Calculated properties

InGaZnO₄ in the amorphous phase, O atom (neighbours Ga at 1.83 Å (which has 4 O), Zn at 1.87 Å (4 O), Zn at 2.05 Å (5 O), Zn at 2.24 Å (5 O); 3.67 Å from the defect) at an O vacancy holding one H (charge -1; as H on metal; the missing O was bonded to 2 In and 1 Zn; nearest metals In at 2.0 Å, In at 2.1 Å, Zn at 2.4 Å, Ga at 2.8 Å and Ga at 2.9 Å); HSE06 on r2SCAN geometries (remark: such values missed their lab check; a learned potential made the glass; metals trap two of the electrons, and in HSE06 such forms are almost never as stable as charge +1; the sign means little, as η is near 1); quadrupole coupling C_Q of ¹⁷O 1.88 MHz; field-gradient asymmetry η 0.96
hydroxylated monoclinic ZrO2(-111), with 4.5 bridging OH per nm², reaction [C4H9S]* + Ru(tmm)(CO)3 → [C4H9S]Ru(tmm)(CO)2* + CO (Ru(tmm)(CO)3 = tricarbonyl(trimethylenemethane)ruthenium) at a full inhibitor layer of butanethiol (bound by BuSH + OH* → C4H9S* + H2O; 3.0 per nm²), 1.33 nm² cell, gas at 10 Pa; transition-state theory on r2SCAN+rVV10 (remark: not checked against measurements; an unconfirmed saddle; with estimated vibrations); log10 of the net rate per site in s⁻¹, ignoring competing reactions (150 °C) -12.4; log10 of the net rate per site in s⁻¹, ignoring competing reactions (250 °C) -10.2; log10 of the net rate per site in s⁻¹, ignoring competing reactions (350 °C) -8.6
threefold-coordinated N with a dangling bond (bonded to three Ga) near the Al₂SiO₅/GaN(0001) interface, 1.0 Å into the GaN from interface 2, the N face, (000-1), of GaN against Al2SiO5, total charge 0, reaction: N• + H2 → N-H + H; HSE06 + transition-state theory with a kT/h prefactor (remark: one path at one site in one model; not checked against measurements); log10 of the zero-point-corrected forward rate per second (at 125 °C) 10.6; log10 of the zero-point-corrected forward rate per second (at 400 °C) 11.8; log10 of the zero-point-corrected reverse rate per second (at 125 °C) 5.0; log10 of the zero-point-corrected reverse rate per second (at 400 °C) 8.5
two-atom system of uncharged Sr and Ag in free space, lowest electronic state found, relative to the separate atoms; scalar-relativistic r2SCAN (remark: not checked against measurements); interaction energy (0.7 Å apart) 891.5 eV; interaction energy (0.8 Å apart) 540.3 eV; interaction energy (0.9 Å apart) 326.4 eV; interaction energy (1 Å apart) 201.2 eV; interaction energy (1.1 Å apart) 127.4 eV; interaction energy (1.2 Å apart) 82.30 eV
the gas-phase oxidative addition Pt(CH3)2 + HI → PtH(CH3)2I; ωB97M-V//ωB97X-D3(BJ) (remark: this method missed its lab check on transition metals' reaction enthalpies); reaction enthalpy at 298 K -122.7 kJ/mol; Gibbs energy of reaction at 100 °C and 1 bar -72.0 kJ/mol; Gibbs energy of reaction at 200 °C and 1 bar -57.8 kJ/mol; Gibbs energy of reaction at 300 °C and 1 bar -43.6 kJ/mol; Gibbs energy of reaction at 400 °C and 1 bar -29.4 kJ/mol
Al adatom on Al-terminated A15 Mo3Al(210), ideal cut, lowest-energy termination; PBEsol (remark: the same calculation in r2SCAN missed its lab check on pure metals' adatoms; this ideal face wouldn't be stable in equilibrium); migration barrier (along [001]) 1.46 eV; migration barrier (across [001]) 2.36 eV
C₂H₂(ad) → CHC(ad) + H(ad) on Al/Ni-terminated NiAl(110) precovered with 3.2 × 10¹⁴ I atoms/cm², 0.94 nm² cell; harmonic transition-state theory on rev-vdW-DF2 (remark: this method missed its lab check on clean surfaces' barriers; the barrier may be too high, as the path starts above the reactants' lowest state); log10 of the forward rate constant in s⁻¹ (200 °C) -1.4; log10 of the forward rate constant in s⁻¹ (300 °C) 1.2; log10 of the forward rate constant in s⁻¹ (400 °C) 3.0; log10 of the backward rate constant in s⁻¹ (300 °C, per site at unit coverages) 4.6
the reaction CHNH* → HCN* + H* on Al-terminated RuAl(100); r2SCAN+rVV10//rev-vdW-DF2 (remark: not checked against measurements); reaction energy (each species adsorbed separately) 0.36 eV
polar o-phase (Pca21) ZrO₂ containing uncompensated O vacancies at a site concentration of 1.56%, (001) film at +2% biaxial strain, Zr32O63 cell, single domain, axis 1 the long one and 3 along the polarization as counted from fluorite; PBEsol (remark: not checked against measurements); elastic constant C11 264 GPa; elastic constant C22 343 GPa; elastic constant C33 312 GPa; elastic constant C23 102 GPa; elastic constant C13 76 GPa; elastic constant C12 85 GPa
elementary step hfac* → CF₃C(O)CC(CF₃)O* + H* over Cu(111), hfac: hexafluoroacetylacetonate; optB88-vdW//rev-vdW-DF2 (remark: the same calculation in rev-vdW-DF2 missed its lab check); activation barrier from the adsorbed reactant 1.26 eV
wurtzite AlN in P6₃mc, no. 186, Ge at the Al position (Ge_Al), net spin 1 μB at charge 0 and 0 μB at charge -1; r2SCAN (remark: one charge is never the lowest (negative U); such energies were too low in their lab check); vertical photoionization energy (electron release from charge -1) 2.49 eV; vertical emission energy if radiative (hole capture at charge -1) 2.41 eV
MgO in Fm-3m, Sc on Mg's site, charge +1, no free-carrier scattering, 1e20 defects/cm³; r2SCAN + T-matrix and Boltzmann transport (remark: this method missed its lab check on dopants that give free carriers; the defect's scattering is probably a little low); mean phonon-defect scattering rate (2 THz) 0.079 ns⁻¹; mean phonon-defect scattering rate (3 THz) 0.28 ns⁻¹; mean phonon-defect scattering rate (4 THz) 0.81 ns⁻¹; mean phonon-defect scattering rate (6 THz) 13 ns⁻¹; mean phonon-defect scattering rate (8 THz) 64 ns⁻¹; mean phonon-defect scattering rate (12 THz) 110 ns⁻¹
dissociative electron attachment to gas-phase (CF₃)₂CO forming CF₃⁻ and CF₃CO, parent molecule: hexafluoroacetone; ωB97M-V//ωB97X-D3(BJ) (remark: not checked against measurements); thermochemical threshold energy at 0 K 1.71 eV
polar Pca2₁ ZrO₂ containing Be on 9.38% of cation sites together with compensating O-site vacancies on 4.69% of O sites, stress-free, one quasi-random Zr29Be3O61 cell; HSE06 on r2SCAN+rVV10 geometries (remark: not checked against measurements; a more distorted form of the stress-free polar phase is lower); calculated band gap (counting any defect levels) 5.27 eV
Mo₃S₃Br in R-3, no. 148, r2SCAN structure; r2SCAN; product ρλ of resistivity and mean free path (constant mean free path, along a) 36.3 ×10⁻¹⁶ Ω m²; product ρλ of resistivity and mean free path (constant mean free path, along c) 39.3 ×10⁻¹⁶ Ω m²; product ρλ of resistivity and mean free path (constant mean free path, from the conductivity's mean over directions) 37.2 ×10⁻¹⁶ Ω m²
Si(OH)₂F–CH₃ + OH⁻(aq) (Si–C cleavage, low-k SiCOH cluster model), 3 further explicit waters, etchant at 1 mol/L, associative path; ωB97M-V/SMD//B3LYP-D4 (remark: this method missed its lab check); electronic energy of the reactant complex relative to the separated reactants -86.3 kJ/mol; electronic energy of the first transition state relative to the separated reactants (Si-O forms and H transfer) -36.3 kJ/mol; electronic energy of the intermediate relative to the separated reactants (adduct) -76.0 kJ/mol; electronic energy of the second transition state relative to the separated reactants (Si-C breaks and 2 H transfers) 53.3 kJ/mol; electronic energy of the product complex relative to the separated reactants -166.7 kJ/mol
amorphous mixed oxide of indium, gallium and zinc in the atomic proportions 5:1:6, O atom (neighbours Zn at 1.96 Å (which has 4 O), Zn at 1.99 Å (5 O), Zn at 2.07 Å (4 O), In at 2.18 Å (5 O)), defect-free, quenched sample 4, 1 eV broadening, energy scale calibrated to ZnO's measured peak; r2SCAN with half a core hole (remark: not checked against measurements; a learned potential made the glass); peak cross-section of the O K-edge absorption (1st of 3 peaks) 1.18 Mb; peak cross-section of the O K-edge absorption (2nd of 3 peaks) 0.61 Mb; peak cross-section of the O K-edge absorption (3rd of 3 peaks) 0.61 Mb
β-Ga₂O₃ in C2/m, no. 12, As at the O position (As_O), on the O site with 3 Ga neighbours at a mean 1.91 Å, net spin 0 μB at charge +1 and 1 μB at charge 0, in a metastable form at charge +1; HISS (remark: a lower electronic state was found; one charge is never the lowest (negative U); from an extrapolated curve; such values missed their lab check); relaxation energy (charge 0, from the geometry of charge +1) 2.50 eV
alpha-Al₂O₃ in R-3c, no. 167, Ta at the Al position (Ta_Al), in its lowest form at each charge; DD-r2SCAN (remark: not checked against measurements); relaxation volume (charge +2, Fermi level at the valence band top) 9.7 Å³; relaxation volume (charge +2, Fermi level at the conduction band bottom) 25.8 Å³; slope of the formation energy with tensile biaxial strain in the (001) plane (charge +2, Fermi level at the valence band top) -97 meV/%; slope of the formation energy with tensile strain under uniaxial stress along [100] (charge +2, Fermi level at the valence band top) -34 meV/%
near-interface Si dangling bond with three C back-bonds at Al₂O₃/4H-SiC(0001), 0.9 Å into the 4H-SiC from interface 1, the Si face, (0001), of 4H-SiC against Al2O3; HISS (remark: one site in one model; the same calculation in HSE06 failed its lab check); effective correlation energy U (charge 0) 1.07 eV
amorphous mixed oxide of indium, gallium and zinc in the atomic proportions 1:4:1, Ga atom (bonded to 4 O; 3.25 Å from the defect) at an O vacancy holding two H (charge 0; as two H on metals; the missing O was bonded to 3 Ga; nearest metals Ga at 1.8 Å, Ga at 2.0 Å, Ga at 2.4 Å, Ga at 2.8 Å and Zn at 3.2 Å); r2SCAN (remark: not checked against measurements; a learned potential made the glass; with the core hole its sign may differ); initial-state Ga 1s binding-energy shift (relative to its element's mean in the defect-free film) -0.35 eV; initial-state Ga 1s binding-energy shift (relative to the same atom without the defect) -0.08 eV
W in Im-3m, no. 229, vacancy-assisted Mo migration, on W's site, paired with a vacancy of W; RPBE on r2SCAN geometries (remark: not checked against measurements); migration barrier (in all three dimensions) 1.65 eV; top of the highest hop in which the guest moves (above the lowest guest-vacancy pair) 1.47 eV; solute-vacancy binding energy (positive if they attract) 0.02 eV
4H-SiC, B-C pair (B_Si–Cᵢ), 4H polytype, charge 0, spin 1/2, on the hexagonal site of Si, about Cs symmetry; DD-PBE0 on HSE06 geometries; net spin on all the B atoms 0.00 electrons; net spin on all the C atoms 0.78 electrons; net spin on all the Si atoms 0.23 electrons
the gas-phase reaction Ir(EtCp)(cod) + H2O → Ir(OH)(cod) + EtCpH, cod: 1,5-cyclooctadiene; transition-state theory on ωB97M(2)//PBE0-D3(BJ) (remark: not checked against measurements; the saddle lies below the separated products; the barrier from the reactants' complex may be much higher); log10 of the rate per molecule in s⁻¹ under 100 Pa of the co-reactant (200 °C) -16.8; log10 of the rate per molecule in s⁻¹ under 100 Pa of the co-reactant (300 °C) -12.2; log10 of the rate per molecule in s⁻¹ under 100 Pa of the co-reactant (400 °C) -9.0